Simulation summary

Calculations on Co on Si's site in GeSi3 (P-4m2) (an ordered alloy, on the 1c site with 4 Si neighbours at a mean 2.36 Å, with the pure elements as reservoirs) with r2SCAN with HSE06 band edges (remark: not checked against measurements) yield an energy of defect formation with the Fermi level at the gap centre of 1.89 eV and a stable charge state q at midgap E_F of 0.00 e.
With HSE06 (relaxed in HSE06), we obtain for O vacancy in amorphous In–Ga–Zn–O with a cation ratio In:Ga:Zn of 2:1:3 (E_F at CBM, ½O2 as reference state, 162-atom structure no. 5) (remark: a learned potential made the glass; not checked against measurements) a sum of the lowest formation energy and the long-range migration barrier, charge +2 of 3.18 eV.